Computed values

MgO (space group Fm-3m), interstitial Cl by DD-RSH-CAM (remark: the guest may have taken a host atom's site; this charge state isn't settled) → distance from the Cl atom to its nearest neighbour, Mg (charge +2) 2.32 Å